Computed values

Crystal	Space group	Case	Functional	Remark	Result
NH2/TaSi2(10-12) adlayer system with Si termination	-	1.53 nm² cell	rev-vdW-DF2	not checked against measurements	mean formation energy per adsorbate at 0.7 per nm², against NH3(g) and H2(g) -1.23 eV; mean formation energy per adsorbate at 2.0 per nm², against NH3(g) and H2(g) -1.18 eV; mean formation energy per adsorbate at 3.9 per nm², against NH3(g) and H2(g) -1.01 eV
beta-Si3N4	-	point defect As(Si), net spin 1 μB at charge -4 and 0 μB at charge -5	DFT-HSE06	it has rearranged away from the named sites; one charge is never the lowest (negative U); an unsure charge correction	mass-weighted displacement ΔQ between charge states -4 and -5 2.65 amu^½ Å; maximum ionic displacement between the -4 and -5 charge states 0.23 Å
Cu adatom defect in free-standing monolayer h-BN	-	-	r2SCAN+rVV10	not checked against measurements	binding energy of the free neutral atom to the sheet (positive if bound) 0.59 eV
monoclinic (P21/c) HfO2 with Al on 6.25% and Y on 6.25% of cation sites and compensating vacancies on 3.12% of O sites	-	stress-free, one quasi-random Hf28Al2Y2O62 cell	r2SCAN+rVV10	-	effective coordination number of oxygen 3.3; d_mean(O), bond length 2.108 Å
aqueous complexation reaction [Ga(H2O)6]³⁺ + C2H2N3⁻ = [Ga(C2H3N3)(OH)(H2O)4]²⁺ + H2O	-	ligand, in any protonation state: 1,2,4-triazole	ωB97M-V/C-PCM//B3LYP-D4 with no outer waters	the same calculation in ωB97M-V/SMD missed its lab check	log K for binding at 25 °C 29.3
gas-phase dissociation Ru(allyl)I⁻ → RuI + allyl⁻	-	-	ωB97M-V//ωB97X-D3(BJ)	not checked against measurements	0 K dissociation energy 4.38 eV
polar orthorhombic Hf0.5Zr0.5O2 (space group Pca2₁)	-	(011) film at -3% biaxial strain, one quasi-random Hf16Zr16O64 cell, single domain, axis 1 the long one and 3 along the polarization as counted from fluorite	DFT-r2SCAN	not checked against measurements	elastic stiffness C11 461 GPa; elastic stiffness C22 451 GPa; elastic stiffness C33 421 GPa; elastic stiffness C23 153 GPa; elastic stiffness C13 150 GPa; elastic stiffness C12 191 GPa
isolated neutral Li–Mo atom pair	-	lowest electronic state found, head-on collision, by centre-of-mass energy	scalar-relativistic MP2	not checked against measurements	distance of closest approach at 10 eV 1.249 Å; distance of closest approach at 30 eV 0.979 Å; distance of closest approach at 100 eV 0.712 Å; distance of closest approach at 300 eV 0.501 Å; distance of closest approach at 1000 eV 0.3164 Å; distance of closest approach at 3000 eV 0.1823 Å
perovskite compound SrSnO3	-	(001) film at +3% biaxial strain, space group Pnma, pseudocubic axes a ≤ b, single domain at 0 K and fixed strain	r2SCAN+rVV10 with PBEsol's Born charges and ε∞	not checked against measurements	average static permittivity ⟨εs⟩ 18.8; static dielectric constant perpendicular to the film 15.5; static dielectric constant along a 20.5; static dielectric tensor component εbb 20.5; static relative permittivity along the c axis 15.5
Mo	Im-3m	Rh impurity	RPBE on r2SCAN geometries	the same calculation in r2SCAN missed its lab check on differences between solutes	Q_vac (equilibrium, from the most stable site) 3.46 eV
MoCl4 + HI → MoCl3I + HCl TS (protolysis, gas phase)	-	triplet path	ωB97X-D3(BJ)	-	length of the breaking Mo–Cl bond 2.51 Å; Mayer bond order for the Mo-Cl bond being cleaved 0.53; length of the breaking H–I bond 2.44 Å; Mayer bond order for the H-I bond being cleaved 0.13; d(Mo–I) of the forming bond 2.70 Å; Mayer bond order between the bond-forming Mo and I atoms 0.94
aqueous [Hf(NH2O)(OH)(H2O)5]²⁺	-	distorted dodecahedral, singlet, ligand bound by 1 O on N and 1 amine N; ligand, in any protonation state: hydroxylamine	B3LYP-D4/C-PCM with no outer waters	-	O–H bond length for the most positively charged H 0.972 Å; ZPVE 440.1 kJ mol⁻¹; hafnium coordination number (CN) 8
isolated neutral Zr–Ta atom pair	-	lowest electronic state found, relative to the separate atoms	scalar-relativistic MP2	not checked against measurements	interatomic potential energy U(r) at r = 0.4 Å 6745.3 eV; interatomic potential energy U(r) at r = 0.45 Å 4740.0 eV; interatomic potential energy U(r) at r = 0.5 Å 3348.6 eV; interatomic potential energy U(r) at r = 0.6 Å 1747.4 eV; interatomic potential energy U(r) at r = 0.7 Å 989.3 eV; interatomic potential energy U(r) at r = 0.8 Å 586.5 eV
InGaZnO4	P2/m	point defect P(O), Ga and Zn ordered in rows, charge +2, spin 1/2, on the O site with 2 Ga and 2 Zn at a mean 2.03 Å, about C1 symmetry, nucleus: O with 2 Ga at 1.94 to 1.96 Å and 2 Zn at 1.99 to 2.07 Å, 3.26 Å from the atom with the most spin	DD-PBE0 on HSE06 geometries	this charge is never the stable one	a_iso(¹⁷O) -22.5 MHz; ¹⁷O anisotropic hfi parameter (A∥ − a)/2 -8.00 MHz; ¹⁷O quadrupolar coupling constant CQ 3.12 MHz; ∫(ρ↑ − ρ↓) dV over the atom's Voronoi cell 0.048 electrons
clean W(110)	-	ordered monolayer of the phosphonic acid C8H19O3P (R-PO(OH)2 → RPO3* + H2, R = octyl)	BEEF-vdW on rev-vdW-DF2 geometries	this kind of calculation missed its lab check	surface density that minimises the energy per adsorbed molecule (3.54, 4.04 and 4.72 compared) 3.54 molecules/nm²
Cl⁻ + Ti(NH2)3⁺ ion-pair channel of gas-phase TiCl(NH2)3 under electron impact	-	-	CCSD(T)//ωB97X-D3(BJ)	not checked against measurements; some of this molecule's thresholds have a large triples correction	thermodynamic threshold energy at 0 K 7.50 eV